layered Li2MnO3 (C2/m) (+0.75% uniaxial strain along [100]) was studied in MACE-MPA-0 (machine-learned potential) (remark: not the ground state), where its E_strain equals 0.358 meV atom⁻¹ and its uniaxial stress (tension positive) equals 1.748 GPa. monoclinic Ge1 N2 O1 Si1 (No. 8) was studied in HSE06@PBE, where its calculated minimum direct band gap equals 4.926 eV. Within MACE-MPA-0 (machine-learned potential), trigonal Al1 As2 Ga2 P1 (No. 156) is found to have a V/N of 23 Å3/atom. tetragonal Ag1 Na1 O1 (No. 123) (2.5 GPa) was studied in PBE (remark: doubtful), where its density of states N(E) averaged over approximately E_F ± 0.2 eV equals 0.085 states/eV per atom. orthorhombic O4 Si1 Sn1 (No. 65) was studied in PBE, where its lowest zone-centre optic mode frequency (negative when imaginary) equals 142.1 cm-1. Within LDA, Ir2GeSi (Pmn21) is found to have a calculated energy gap of 0.0 eV. Within PBEsol, tetragonal Ge1 O4 Si1 (No. 82) (with the lattice vectors of SnSiO4) is found to have a lowest zone-centre optic mode frequency (negative when imaginary) of 103.9 cm-1. hexagonal Al1 B1 Ba1 F2 O3 (No. 190) was studied in WC (remark: doubtful), where its reciprocal of the direction-averaged inverse hole effective mass equals 4.243 m0.